DFT results

At the rev-vdW-DF2//r2SCAN+rVV10 level, atomic H on hydroxylated m-HfO2(001) (7.6 bridging OH/nm²) (coverage of 0.95 nm⁻²) (remark: not checked against measurements) shows an E_ads (negative for stable adsorption) of -0.66 eV and an E_ad referenced to 0.5 H2 of 1.77 eV.
According to r2SCAN + T-matrix and Boltzmann transport, Y on Al's site in alpha-Al2O3 (space group R-3c) (neutral, 1e20 defects/cm³, averaged over directions) (remark: this method missed its lab check) has a drop in κ_lat at T = 300 K of 29 % and an increase in inverse thermal conductivity at 300 K of 10 m K/kW.
At the harmonic transition-state theory on rev-vdW-DF2 level, the reaction CH* → C* + H* on Mo/Si-terminated tetragonal MoSi2(110) (remark: this method missed its lab check on barriers) shows a log10(k_f/s⁻¹) at 200 °C of -2.7, a log10(k_f/s⁻¹) at 300 °C of 0.1, a log10(k_f/s⁻¹) at 400 °C of 2.1 and a log10 of the reverse rate coefficient in s⁻¹ per surface site at 300 °C, for unit coverages of the reacting species of 6.1.
At the r2SCAN+rVV10 level, polar orthorhombic (Pca21) HfO2 with Ti on 6.25% of the cation sites ((111) film at +2% biaxial strain, one quasi-random Hf30Ti2O64 cell) (remark: not checked against measurements) shows a mean static k value at fixed strain of 25.7, a static relative permittivity ε_r along the film normal at constant strain of 23.8, a tr(ε_∞)/3 of 4.83, a static dielectric tensor component ε_11 at fixed strain, with 1 along the long axis a of 21.4, a static relative permittivity ε_r along the b axis at constant strain of 27.9 and a static k value along the polar c axis at fixed strain of 27.8.